Computed values

According to r²SCAN, NbPd2Au2 (space group C2/m) has a permittivity at 633 nm (ε1) of 6.9 and a permittivity at 633 nm (ε2) of 29.

At the r²SCAN level, hexagonal Rh6Sn3B2Bi2 (space group P-62m, #189) shows an interband ε2 (3 eV) of 15 and an interband ε2 (5 eV) of 9.7.